Calculated properties

SOGGA run on CuInS2 (1 0 0) surface in Pnma, 6.4 Å thick finished: calculated direct band gap = 1.252 eV [experimental value: bulk CuInS2 (chalcopyrite, I-42d): band gap = 1.5 eV]
BEEF-vdW run on Y3Cu8Ga in Cm finished: electronic density of states near the Fermi level (within about 0.4 eV) = 0.552 states/eV per atom
r2SCAN+rVV10 run on URuB4 (0 1 0) surface in Cmmm, 9.3 Å thick finished: electronic density of states near the Fermi level (within about 0.2 eV) = 0.927 states/eV per atom
GGA-PBEsol run on EuPdP in P6_3/mmc finished: a-axis lattice constant = 4.109 Å, lattice constant c = 8.100 Å [experimental value: a = 4.15, c = 8.112 Å (Ni2In type)]
GGA-PBEsol run on HfNbN2 (0 1 0) surface in Pbcm, 10.5 Å thick finished: electronic density of states near the Fermi level (within about 0.2 eV) = 0.368 states/eV per atom
GGA-PBEsol run on SrPdAl3 (1 0 0) surface in I4mm, 10.8 Å thick (remark: doubtful) finished: electronic density of states near the Fermi level (within about 0.2 eV) = 0.543 states/eV per atom
r2SCAN-L run on Hf5Fe2Au in I4/mcm, point defect Va_Au^0, supercell of 32 atoms finished: electronic density of states near the Fermi level (within about 0.4 eV) = 0.883 states/eV per atom
optB88-vdW run on hexagonal LiO in P6_3/mmc, point defect Fe_Li (site 1 of 2), 1/36 substitution (remark: doubtful: it includes the strain energy of another functional's geometry) finished: ΔE_sub = 2.47 eV
GGA-PBEsol run on Mg3Y3Rh2Zn in P-62m finished: bulk elastic modulus = 77 GPa
SG4 run on BaAg2InSn in Imm2, (100) surface, 9.4 Å film (remark: doubtful: it includes the strain energy of another functional's geometry) finished: surface formation energy = 0.66 J/m^2
GGA-PBEsol run on Sc2ZrO in Cmmm (remark: without LO-TO splitting) finished: highest phonon wavenumber at q = 0 (without LO–TO splitting) = 479 1/cm
HSE06 hybrid DFT run on SrAuAg2 (11-20) surface in R3m, 4.7 Å thick finished: electronic density of states near the Fermi level (within about 0.2 eV) = 0.252 states/eV per atom
GGA-PBEsol run on In4NAs2Sb in R3m, point defect Va_In^0 (next to 3 As and 1 Sb), pure-element reservoirs, 32-atom supercell finished: E_f = 1.87 eV
r2SCAN meta-GGA run on FeGaGe in Fddd, point defect Si_Ge, 1/12 substitution finished: electronic density of states near the Fermi level (within about 0.4 eV) = 0.425 states/eV per atom, degree of spin polarisation around EF = -13.09 %, total spin magnetic moment of the cell = 17.84 μB, maximum local spin moment = 1.830 μB
DD-RSH-CAM run on Cs2KRhCl6 in Fm-3m, point defect Va_Cs^0, supercell of 40 atoms (remark: doubtful: the result may have an error that comes from the set-up or the analysis) finished: maximum local spin moment = 0.242 μB
HSE06 hybrid DFT run on Ti2RhNiSb2 (11-20) surface in R3m, 8.4 Å thick (remark: doubtful: it includes the strain energy of another functional's geometry) finished: surface formation energy = 1.35 J/m^2